DFT results

crystal & symmetry & method & result \\
\hline
RbBeP & #62 & r²SCAN+rVV10 & m*h,b 0.18 m₀; effective hole mass parallel to a 31 m₀ \\
NaNiAl3Cl12 & #14 & r²SCAN+U+rVV10 & m*h,b 17 m₀; hole effective mass at 2° from the a axis 30 m₀; hole effective mass at 2° from the normal to the ab plane 50 m₀ \\
sodium rhodizonate (NaC3O3) & - & DFT-r2SCAN & effective hole mass parallel to a 2.0 m₀; c-axis hole effective mass 2.1 m₀; m*h,b 2.3 m₀ \\
Mg4Sb2O9 & #165 & DFT-r2SCAN & m* of holes parallel to the (001) plane 9.8 m₀; c-axis hole effective mass 1.8 m₀ \\
TlLaBr4 & #15 & r²SCAN+rVV10 & mh* along [101] 3.0 m₀; m*h,b 3.4 m₀; effective mass of holes at an angle of 10° to [10−1] 7.9 m₀ \\
Ba6Sc2W3O18 & #166 & DFT-r2SCAN & m* of holes parallel to the (001) plane 3.2 m₀; c-axis hole effective mass 8.5 m₀ \\
Zn2SnF6 & #162 & DFT-r2SCAN & m* of holes parallel to the (001) plane 1.3 m₀; c-axis hole effective mass 1.1 m₀ \\
ordered RaTe0.25Se0.75 & #47 & r²SCAN+rVV10 & m*h,b 0.36 m₀; effective hole mass parallel to a 2.0 m₀; c-axis hole effective mass 2.8 m₀ \\
Rb4CaF6 & R-3c & DFT-r2SCAN & c-axis hole effective mass 32 m₀ \\
Ca3InSb3 & #62 & r²SCAN+rVV10 & c-axis hole effective mass 0.19 m₀; effective hole mass parallel to a 0.47 m₀; m*h,b 0.49 m₀ \\
Tl2SrPuSe4 & P2/m & r²SCAN+rVV10 & hole effective mass at 8° from the normal to the ab plane 0.60 m₀; m*h,b 1.0 m₀; hole effective mass at 8° from the a axis 2.7 m₀ \\
Ca3MnO4 & #12 & r²SCAN+U & m*h,b 3.7 m₀; hole effective mass at 14° from the normal to the bc plane 17 m₀; hole effective mass at 14° from the c axis 37 m₀ \\
TlS2AtO8 & #12 & DFT-r2SCAN & m*h,b 2.6 m₀; hole effective mass at 7° from the c axis 14 m₀ \\
MgPtF6 & #148 & DFT-r2SCAN & m* of holes parallel to the (001) plane 6.3 m₀; c-axis hole effective mass 4.0 m₀ \\
Cs2Sn2ICl5 & Amm2 & r²SCAN+rVV10 & m*h,b 0.12 m₀; effective hole mass parallel to a 0.19 m₀; c-axis hole effective mass 0.35 m₀ \\
BaSiSe3 & #12 & r²SCAN+rVV10 & effective mass of holes at an angle of 18° to [10−1] 0.58 m₀; effective mass of holes at an angle of 21° to [101] 2.3 m₀; m*h,b 2.9 m₀ \\
TlPbDyCl6 & #163 & r²SCAN+rVV10 & m* of holes parallel to the (001) plane 1.1 m₀; c-axis hole effective mass 2.3 m₀ \\
Cu2NiMn3(PO4)6 & P1 & r²SCAN+U & effective mass of holes at an angle of 15° to [1−10] 4.3 m₀; effective mass of holes at an angle of 15° to [01−1] 16 m₀ \\
PbGdF5 & #15 & DFT-r2SCAN & effective mass of holes at an angle of 7° to [10−1] 4.8 m₀; effective mass of holes at an angle of 9° to [101] 5.6 m₀; m*h,b 7.0 m₀ \\
Na2Ti6O13 & C2/m & DFT-r2SCAN & m*h,b 8.9 m₀; effective mass of holes at an angle of 26° to [10−1] 9.3 m₀; effective mass of holes at an angle of 2° to [101] 23 m₀ \\
YCuTe2 & #156 & r²SCAN+rVV10 & m* of holes parallel to the (001) plane 0.59 m₀; c-axis hole effective mass 0.28 m₀ \\
Tl4SnS4 & #14 & r²SCAN+rVV10 & effective mass of holes at an angle of 27° to [101] 1.4 m₀; m*h,b 1.5 m₀; effective mass of holes at an angle of 7° to [10−1] 1.8 m₀ \\
Cs2ThW3O12 & R-3m & DFT-r2SCAN & m* of holes parallel to the (001) plane 3.2 m₀; c-axis hole effective mass 1.4 m₀ \\
RuSe2 & #12 & r²SCAN+rVV10 & effective hole mass parallel to a 0.49 m₀; out-of-plane hole effective mass (⊥ ab) 0.60 m₀; m*h,b 1.4 m₀ \\
ordered Hf0.5Ti0.5S2 & #12 & r²SCAN+rVV10 & mh* (⊥ bc plane) 0.29 m₀; c-axis hole effective mass 1.7 m₀; m*h,b 1.8 m₀ \\
PbYCuS3 & #62 & DFT-r2SCAN & m*h,b 1.3 m₀; c-axis hole effective mass 1.7 m₀; effective hole mass parallel to a 4.4 m₀ \\
Ca2GaTaO6 & #12 & DFT-r2SCAN & m*h,b 1.3 m₀; c-axis hole effective mass 1.4 m₀; mh* (⊥ bc plane) 16 m₀ \\
Ca2MnInO5 & P21 & r²SCAN+U & m*h,b 2.1 m₀; effective hole mass parallel to a 7.6 m₀ \\
C22H28K2O14 & #2 & r²SCAN+rVV10 & hole effective mass at 8° from the a axis 37 m₀ \\
C13H21NO2S2 & P21 & r²SCAN+rVV10 & hole effective mass at 4° from the a axis 9.1 m₀; m*h,b 20 m₀; hole effective mass at 4° from the normal to the ab plane 38 m₀ \\
SeS2 & #5 & r²SCAN+rVV10 & c-axis hole effective mass 0.53 m₀; m*h,b 1.3 m₀; mh* (⊥ bc plane) 1.3 m₀ \\
C26H42N4 & #2 & r²SCAN+rVV10 & hole effective mass at 8° from the normal to the bc plane 10 m₀; effective mass of holes at 4° to the b-axis 14 m₀ \\